Simulation summary

Crystal; Symmetry; Case; Functional; H height above the topmost atom of the film [angstrom]; Closest contact distance from adsorbed hydrogen to any platinum atom [angstrom]
PtAl; #198; freestanding (100) thin film (t = 0.73 nm), 6-atomic-layer slab, both surfaces Al/Pt-terminated and cut 0.92 Å above the next Al/Pt layer, ordered H adlayer on the top surface at 4.2 atoms/nm²; r²SCAN; 1.54; 1.59